DFT results

Calculations on gaseous W(CO)4(thf)⁻ (doublet, anion of: tetracarbonyl(tetrahydrofuran)tungsten) with ωB97X-D3(BJ) yield a max. bond angle C-W-O of 176 deg.